Computed values

According to r2SCAN, C on Si's site next to O on N's site in β-Si3N4 (space group P63/m) (charge +1, Cs symmetry, atom: the defect's C, with 3 N as neighbours) has an Einstein wavenumber ν̃_E in the stiffest direction with the remaining atoms held fixed of 1097 1/cm, a second-highest vibrational wavenumber from the single-atom partial Hessian (all other atoms frozen) of 1029 1/cm and a single-atom vibrational frequency in the softest direction with all other atoms frozen of 674 1/cm.
According to HSE06 on r2SCAN geometries, a Ga atom (neighbours O at 1.82, 1.83 and 1.89 Å; H at 1.72 Å; nearest metal Ga at 3.03 Å; 1.72 Å from the defect) at an O vacancy holding one H (charge +1; as H on metal; the missing O was bonded to 1 Ga and 2 Zn; nearest metals Ga at 1.9 Å, Zn at 2.0 Å, Zn at 2.3 Å, In at 3.0 Å and Ga at 3.4 Å) in amorphous oxide with a metal composition of In:Ga:Zn = 5:1:3 (remark: such values missed their lab check; a learned potential made the glass) has a ⁷¹Ga C_Q of 21.9 MHz and an EFG tensor asymmetry of 0.47.
According to rev-vdW-DF2, the reaction NbH3Cp2* + H* → NbH3(Cp)* + CpH* on Si-terminated NbSi2(10-12) (remark: this method puts whole depositions too far uphill; the surface itself rearranges) has a reaction energy at infinite separation of the adsorbed species of -1.46 eV.
At the r2SCAN + T-matrix and Boltzmann transport level, As replacing P in InP (charge state 0, defect concentration 1×10²⁰ cm⁻³, T = 300 K, within the RTA) (remark: this method missed its lab check) shows a 50% accumulation frequency of the lattice thermal conductivity of 1.4 THz and a phonon mean-free-path threshold below which 50% of heat conduction occurs of 410 nm.
At the PBEsol level, the Lu adatom on Al/Lu-terminated L12 Al3Lu(111) (ideal cut) (remark: the same calculation in r2SCAN missed its lab check on pure metals' adatoms; this ideal face wouldn't be stable in equilibrium) shows a migration energy barrier of 0.46 eV and a diffusion activation energy Q = E_f + Em, stoichiometric crystal at 300 °C of 1.86 eV.
According to PBEsol, an Pt(100) substrate with a pseudomorphic V coating (remark: the same calculation in r2SCAN+rVV10 missed its lab check on wetting; a layer relaxed to another structure in this method) has an energy cost per atom of growing monolayer 2 from strain-free bulk metal of -0.20 eV and an energy cost per atom of growing monolayer 3 from strain-free bulk metal of 0.01 eV.
According to rev-vdW-DF2, F substitutional at the S site of freestanding single-layer 1T-ZrS2 has a thermodynamically stable charge state with the Fermi level at mid-gap of 1 e.
According to optB88-vdW//r2SCAN+rVV10, the reaction [C2H6N]* + Mo(C6H6)2 → [C2H6N]Mo(C6H6)* + C6H6 at a full inhibitor layer of bis(dimethylamino)dimethylsilane (bound by SiMe2(NMe2)2 → SiC4H12N* + C2H6N*; 1.1 per nm²) on bare TiN(100) (1.78 nm² cell) (remark: not checked against measurements; a structure isn't fully relaxed; other bonds change too) has a reaction energy including product desorption, relative to the separated reactants of -0.49 eV.
At the r2SCAN+rVV10 level, C_Se point defect in 1L Janus WSSe (2H), free-standing shows a thermodynamically stable charge state with the Fermi level at mid-gap of 0.00 e.
According to LAK on r2SCAN geometries, an O atom (bonded to 1 In and 2 Zn; 3.35 Å from the defect) at an O vacancy (charge 0; the missing O was bonded to 1 In and 3 Zn; nearest metals Zn at 1.7 Å, In at 1.9 Å, Zn at 1.9 Å, Zn at 2.2 Å and Zn at 3.0 Å) in amorphous In-Zn-O with In:Zn = 1:3 (remark: such values missed their lab check; a learned potential made the glass; it may ionize in a larger cell) has a ¹⁷O quadrupolar coupling constant C_Q of 4.74 MHz.
According to optB88-vdW//rev-vdW-DF2, the elementary step PH2* + * → PH* + H* on RuAl(100) with Al termination (remark: the same calculation in rev-vdW-DF2 missed its lab check; the saddle has no imaginary mode on a rigid slab) has an ETS − EIS, with the adsorbed reactant as initial state of 0.54 eV.
At the rev-vdW-DF2//r2SCAN+rVV10 level, the reaction aniline → NHPh* + H* (by N-H scission, opening one of the surface's Si-O bonds) on Si-H-terminated α-cristobalite SiO2(101) (4.9 groups/nm²) (surface cell area 1.63 nm²) (remark: not checked against measurements) shows a ΔE_rxn (separated reactants → adsorbed products) of 1.01 eV.
According to RPBE//r2SCAN+rVV10, the reaction Al* + en(g) → Al(en)* (en = ethylenediamine) at a top Al atom (originally bonded to 3 O and 3 F) on fluorinated α-phase Al2O3(0001) with 15.3 F per square nanometre (1.37 nm² supercell) (remark: not checked against measurements) has a reaction energy of the ligand uptake step of 0.02 eV.
At the r2SCAN ΔSCF on r2SCAN+rVV10 geometries level, an O atom (in O4Ru; bonded to Ru, and to 3 Mo of the surface; one of 2 alike) of reacted RuO4 (split into O3Ru (on Mo) and O (on Mo)) on (110) surface of molybdenum with a 2×1 superstructure of oxygen in threefold hollows at half-monolayer coverage (adsorption density 0.89 nm⁻²) (remark: its lab check passed, but had no case like this; other products may be lower) shows an O 1s binding energy (referenced to the Fermi level, calibrated to one measured line) of 530.12 eV.
At the RPBE-D3//r2SCAN+rVV10 level, adsorbed H2O2 on the clean p(2×2)-reconstructed Si0.5Ge0.5(100) surface with buckled dimers (coverage 0.82 per nm², reacted: split into OH (on Ge and Si) and OH (on Si), 1 O-O bond opened) (remark: the same calculation in r2SCAN+rVV10 missed its lab check; one random arrangement of the alloy; other products may be lower) shows a reactive adsorption energy relative to the gas-phase molecule (negative = exothermic) of -5.44 eV.
At the r2SCAN+rVV10 level, HCl/Si(100) at a coverage of 3.4 HCl per nm², starting from the clean p(2×2) buckled-dimer surface (1.18 nm² supercell) shows a mean Bader charge before modification of surface Si bonded to 1 Cl of the added atoms of -0.02 e, an average Bader charge on surface Si atoms with 1 added Cl, after surface modification of 0.67 e, an average initial length of the Si–Si back bonds left unbroken by the modification, for surface Si atoms that bond to 1 added Cl of 2.352 angstrom and a mean d(Si–Si) of intact back bonds, post-modification, surface Si with 1 added Cl of 2.375 angstrom.